DFT results

At the B3LYP-D4/C-PCM with no outer waters level, aqueous [Ga(C2H3N)(H2O)5]³⁺ (octahedral, singlet, ligand bound by 1 N; ligand, in any protonation state: acetonitrile) shows a O-H bond length of the most positive H of 0.975 Å, a zero-point energy of 457.0 kJ/mol and a coordination number of Ga of 6.

According to B3LYP-D4/C-PCM with no outer waters, aqueous [Cu(H2O)6]²⁺ (octahedral, doublet) has a O-H bond length of the most positive H of 0.973 Å, a zero-point energy of 385.2 kJ/mol, a harmonic wavenumber of the symmetric stretch of the bonds to Cu of 373 cm-1 and a coordination number of Cu of 6.